Computed values

compound & system & functional & remark & BE(I 3d5/2) relative to E$_{vac}$ of the surface prior to adsorption (single-line experimental calibration) [eV] \\
\hline
bare GaN(10-10) & I atom (bonded to Ga of the surface) of reacted SiH2I2 (split into H2ISi (on Ga and N) and I (on Ga)), coverage 1.01 per nm² & HSE06 ΔSCF on r²SCAN+rVV10 geometries & its lab check passed, but had no case like this; other products may be lower & 624.44 \\
β-Si$_3$N$_4$(0001) surface with 6.0 NH$_2$ and 6.0 NH groups per nm² & I atom (in I3Si; bonded to Si; one of 3 alike) of the adsorbed product of the step N-H* + SiI4 → N-SiI3* + HI, coverage = 0.67/nm2 & PBEsol ΔSCF on r²SCAN+rVV10 geometries & its lab check passed, but had no case like this; the product may have lower forms & 624.57 \\